tetragonal tungsten digermanide (I4/mmm, #139), +3.6% (001) biaxial strain, out-of-plane dimension fixed by LAK -> density of states within about 0.2 eV of the Fermi energy 0.157 states/eV per atom, Fermi-surface average of vF 4.200 10⁵ m/s, strain energy 51.30 meV/atom, mean biaxial stress (tension positive) 13.57 GPa
Sr2SnBr8 (C2/m) by r²SCAN -> Br-site bond distance averaged over the first neighbor shell 2.885 Å
trigonal HfSn2WSe8 (hafnium tin tungsten selenide) (P3m1, #156) by HSE06 -> calculated band gap Eg 0.00 eV
cubic Mg-Co-Ir-Sn compound MgCoIrSn (F-43m, #216), biaxially strained by +1.5% in the (110) plane by PBEsol -> density of states within about 0.2 eV of the Fermi energy 0.465 states/eV per atom, Fermi-surface average of vF 4.080 10⁵ m/s, electron spin polarization in an energy window around EF 42.48 %, maximum local spin moment 0.406 μB, orbital contribution to the magnetic moment of the most magnetic element 0.009 μB, strain energy 5.520 meV/atom